Simulation summary

At the DFT-LDA level, ScRh$_{6}$C$_{2}$Te$_{2}$ in #6 (remark: doubtful: it includes the strain energy of another functional's geometry) shows an E$_{f}$ of 0.0 eV/atom.

At the PET-OMat-S (machine-learned potential) level, WTiSi$_{2}$ in #26 shows an E$_{f}$ of -0.4 eV/atom.

According to PBE+D3(BJ), TaAsBr in #187 has an E$_{f}$ of -0.3 eV/atom.

At the PET-MAD-S 1.6+D3(BJ) (machine-learned potential) level, GaAl$_{5}$P$_{6}$ in #6 shows an E$_{f}$ of -0.7 eV/atom.

At the revPBE level, CsPbCl$_{2}$Br in #123 (remark: doubtful: it includes the strain energy of another functional's geometry) shows an E$_{f}$ of -1.4 eV/atom.

At the GGA-PBEsol level, Ti$_{3}$C$_{2}$Al MAX phase shows an E$_{f}$ of -0.8 eV/atom.

At the RPBE level, Mn$_{3}$FeNi$_{12}$ in #123 (remark: doubtful: it includes the strain energy of another functional's geometry) shows an E$_{f}$ of 0.0 eV/atom.

At the DFT-LDA level, Zn3GeO4 in R3m shows an E$_{f}$ of -1.4 eV/atom.

At the DFT-LDA level, VMn$_{2}$ in #194 (remark: doubtful: it includes the strain energy of another functional's geometry) shows an E$_{f}$ of -0.1 eV/atom.

According to revPBE, LuBiGa$_{2}$O$_{6}$ in #164 (remark: doubtful: it includes the strain energy of another functional's geometry) has an E$_{f}$ of -1.8 eV/atom.

At the MACE-MPA-0 (machine-learned potential) level, ferroelectric LiTaO$_{3}$ (initialized in the R3c phase) shows an E$_{f}$ of -2.9 eV/atom. Measurements on LiTaO3 (R3c) find a formation enthalpy of -1419.2 kJ/mol (hexagonal, 298 K).

At the MACE-MPA-0 (machine-learned potential) level, ordered NiCuIn$_{0.5}$Ga$_{0.5}$ in #187 shows an E$_{f}$ of -0.1 eV/atom.

At the r2SCAN+D4 level, Zn$_{2}$NCl in #156 shows an E$_{f}$ of -0.5 eV/atom.

According to GGA-PBE, KYMo2O6 in P4/mmm has an E$_{f}$ of -2.4 eV/atom.

According to PET-OMat-S (machine-learned potential), FeNi$_{9}$ in #187 has an E$_{f}$ of 0.0 eV/atom.

At the GGA-PBE level, Ba2Sc2MnO6 in I4/mmm (remark: doubtful: it includes the strain energy of another functional's geometry) shows an E$_{f}$ of -2.6 eV/atom.

At the SevenNet-0 (machine-learned potential) level, Fe$_{2}$CoNi in #47 shows an E$_{f}$ of 0.0 eV/atom.

At the PET-OMat-S (machine-learned potential) level, Ga$_{2}$AlP$_{2}$Sb in #156 shows an E$_{f}$ of -0.3 eV/atom.

At the PET-OMat-S (machine-learned potential) level, NaAu$_{2}$Cu$_{2}$P$_{4}$ in #164 shows an E$_{f}$ of 0.0 eV/atom.

According to GGA-PBEsol, PbCdSSe in #160 has an E$_{f}$ of -0.5 eV/atom.

At the GGA-PBE level, ordered ZnIn$_{0.5}$Al$_{1.5}$O$_{4}$ in #166 (remark: doubtful: it includes the strain energy of another functional's geometry) shows an E$_{f}$ of -2.4 eV/atom.

According to GGA-PBE, In$_{2}$GaP$_{2}$As in #156 has an E$_{f}$ of -0.3 eV/atom.

According to GGA-PBE, ScZnAlC$_{2}$ in #115 has an E$_{f}$ of 0.3 eV/atom.

According to optB88-vdW, LiRhAl2 in Fm-3m has an E$_{f}$ of -0.7 eV/atom.

At the vdW-DF-C09 level, RuWO$_{5}$ in #123 (remark: doubtful: it includes the strain energy of another functional's geometry) shows an E$_{f}$ of -1.5 eV/atom.

According to SevenNet-l3i5 (machine-learned potential), TiNiSi$_{4}$ in #38 has an E$_{f}$ of -0.3 eV/atom.

According to optB88-vdW, WReSe$_{4}$ in #187 (remark: doubtful: it includes the strain energy of another functional's geometry) has an E$_{f}$ of -0.3 eV/atom.

According to GGA-PBE, Nb3Mo2CN4 in Amm2 has an E$_{f}$ of -0.8 eV/atom.

At the GGA-PBE level, Ba2TiSnO6 in P4/mmm shows an E$_{f}$ of -2.6 eV/atom.

At the GGA-PBE level, ordered Ge$_{0.125}$Si$_{0.875}$C in #156 shows an E$_{f}$ of -0.2 eV/atom.

According to SevenNet-0 (machine-learned potential), CeSnO$_{4}$ in #15 has an E$_{f}$ of -2.5 eV/atom.

At the revTPSS level, Bi$_{2}$AlFeO$_{6}$ in #38 (remark: doubtful: it includes the strain energy of another functional's geometry) shows an E$_{f}$ of -1.6 eV/atom.